{"compound": "a free-standing (111) film of 5 cation layers cut from polar orthorhombic (Pca21) ZrO2", "system": "polar axis c, with 3 H2O taken up on each face per 46 Å² cell", "method": "r2SCAN+rVV10", "remark": "the same calculation in HSE06 missed its lab check; sensitive to the arrangement of H; the k-mesh can miss a band edge", "bulk-referenced ionization potential of the positively polarized surface [eV]": 5.73, "depth of the bulk valence band maximum below the vacuum level of the negative polar face [eV]": 7.46}
{"compound": "a free-standing (112) film of 8 cation layers cut from tetragonal (P42/nmc) HfO2", "system": "indexed on a 3.6 × 3.6 × 5.2 Å cell, with 3 HF taken up on each face per 36 Å² cell", "method": "one-shot HSE06 on r2SCAN+rVV10 orbitals and geometries", "remark": "this method missed its lab check; it may have no barrier to the lower form; sensitive to the arrangement of H; only metastable; the k-mesh can miss a band edge", "bulk-referenced ionization potential (average of the two surfaces) [eV]": 8.64}
{"compound": "a free-standing (001) film of 6 cation layers cut from polar orthorhombic (Pca21) Hf0.5Zr0.5O2", "system": "polar axis c, Hf and Zr in alternate planes, 1×2 cell, with 3 × (F⁻ added on the positive face and O replaced by F on the negative face) per 53 Å² cell", "method": "HSE06 on r2SCAN+rVV10 geometries", "remark": "not checked against measurements; it may have no barrier to the lower form; only metastable; the k-mesh can miss a band edge", "IE (positive polar face) [eV]": 8.23, "ionisation potential at the negatively polarised face [eV]": 8.34, "EA (positive polar face) [eV]": 2.77, "electron affinity (negative polarization face) [eV]": 2.88, "calculated electronic band gap (counting any surface states) [eV]": 5.46}